Calculated properties

According to DFT (r2SCAN), Ca2NiPt4Si3 (space group P-4m2) (remark: elastically unstable) has a mass density of 9.70 g/cm3.
According to r2SCAN+U, Fe5Ge3O12 (space group Fdd2) has a mass density of 5.11 g/cm3.
According to DFT (r2SCAN), Ca4MgPd3 (space group I4/mcm) has a mass density of 4.47 g/cm3.
According to r2SCAN+U, CrNbF6 (space group I4/mmm) has a mass density of 3.12 g/cm3.
At the DFT (r2SCAN) level, BaPbP2O7 (space group Pnma) shows a mass density of 4.98 g/cm3.
At the DFT (r2SCAN) level, Hf4N3 (space group R3m) shows a mass density of 13.5 g/cm3.
At the DFT (r2SCAN) level, NiPd6Pt (space group P4/mmm) shows a mass density of 12.7 g/cm3.
At the DFT (r2SCAN) level, CeRh (space group Cmcm) shows a mass density of 9.32 g/cm3.
At the r2SCAN+U level, InV2O6 (space group C2) shows a mass density of 5.35 g/cm3.
At the r2SCAN+U level, AgCo(SeO4)2 (space group C2/m) (remark: elastically unstable) shows a mass density of 4.72 g/cm3.
At the r2SCAN+rVV10 level, RuOF2 (space group Pca21) (remark: elastically unstable) shows a mass density of 5.73 g/cm3.
According to r2SCAN+rVV10, Sr2Ni (space group C2/m) has a mass density of 3.54 g/cm3.
According to DFT (r2SCAN), α-uranium oxytetrafluoride has a mass density of 5.63 g/cm3.
At the DFT (r2SCAN) level, TbCo2In (space group Pmma) shows a mass density of 8.96 g/cm3.
According to r2SCAN+rVV10, LiBiO2 (space group P4/nmm) has a mass density of 7.50 g/cm3.
According to DFT (r2SCAN), LaAs3O9 (space group C2221) has a mass density of 4.16 g/cm3.